DFT results

Q: What does r2SCAN+rVV10 give for SnTe27Zn26 in F-43m (NM calculation)?
A: The volume is 28.8 Å^3/atom.